- hexagonal Ir5Sr in P6/mmm, #191: DFT-PBEsol D(E) averaged from about 0.2 eV below to about 0.2 eV above EF 1.383 states/eV per atom, GH 78.83 GPa, isotropic Young's modulus in the Voigt–Reuss–Hill (VRH) scheme 211.7 GPa, C11 286.1 GPa, C12 163.8 GPa, C13 175.5 GPa
- SrCuO2 in Cmcm, +3.6% shear strain between [010] and [001]: DFT-r2SCAN D(E) averaged from about 0.2 eV below to about 0.2 eV above EF 0.167 states/eV per atom, E(ε) − E(0) 4.525 meV atom⁻¹, shear component of the stress tensor 2.822 GPa
- tetragonal AuNi2Zn in I-4m2, #119, at the lattice parameters of AuCu2Zn: DFT-PBEsol D(E) averaged from about 0.2 eV below to about 0.2 eV above EF 1.195 states/eV per atom, Fermi velocity averaged over the Fermi surface 2.271 10⁵ m/s, largest atomic spin magnetic moment 0.000 μB
- tetragonal Ag2CuZn in P4mm, #99, at the lattice parameters of Ir2CuZn: DFT-PBEsol D(E) averaged from about 0.2 eV below to about 0.2 eV above EF 0.272 states/eV per atom, free-carrier plasma energy averaged over all directions 9.070 eV, free-carrier plasma energy in the ab plane 9.125 eV, Drude plasma frequency for light polarized along c 8.960 eV, orientation-averaged ρλ product 7.557 10⁻¹⁶ Ω m², ρ0λ within the basal plane 7.233 10⁻¹⁶ Ω m²
- cubic Al2Cd in Fm-3m, #225: vdW-DF D(E) averaged from about 0.2 eV below to about 0.2 eV above EF 0.401 states/eV per atom, Fermi velocity averaged over the Fermi surface 10.79 10⁵ m/s, C11 37.10 GPa, C12 39.04 GPa, C44 2.04 GPa
- orthorhombic C2TaZr in Pmmn, #59, at the lattice parameters of TaNbC2: DFT (LDA) D(E) averaged from about 0.2 eV below to about 0.2 eV above EF 0.270 states/eV per atom
- rhombohedral AuBCa2 in R3m, #160, at the lattice parameters of Ca2IrB: DFT-r2SCAN D(E) averaged from about 0.2 eV below to about 0.2 eV above EF 0.684 states/eV per atom, free-carrier plasma energy averaged over all directions 5.335 eV, free-carrier plasma energy in the ab plane 6.418 eV, Drude plasma frequency for light polarized along c 1.728 eV, orientation-averaged ρλ product 11.21 10⁻¹⁶ Ω m², ρ0λ within the basal plane 7.907 10⁻¹⁶ Ω m²
- cubic Sb3Sc4Se in Pm-3m, #221, at the lattice parameters of Sc4As3Se: DFT-r2SCAN D(E) averaged from about 0.2 eV below to about 0.2 eV above EF 0.238 states/eV per atom
- cubic NbTaW2 in Fm-3m, #225: DFT-PBEsol D(E) averaged from about 0.2 eV below to about 0.2 eV above EF 0.680 states/eV per atom, Fermi velocity averaged over the Fermi surface 7.087 10⁵ m/s, GH 87.31 GPa, isotropic Young's modulus in the Voigt–Reuss–Hill (VRH) scheme 235.5 GPa, C11 404.5 GPa, C12 186.2 GPa
- ZnNbF6 in P312, at 15 GPa: rSCAN D(E) averaged from about 0.2 eV below to about 0.2 eV above EF 1.198 states/eV per atom
- orthorhombic Bi2Pd in Cmce, #64: DFT (LDA) D(E) averaged from about 0.2 eV below to about 0.2 eV above EF 0.473 states/eV per atom
- hexagonal CuLaSi in P63/mmc, #194: WC D(E) averaged from about 0.2 eV below to about 0.2 eV above EF 0.537 states/eV per atom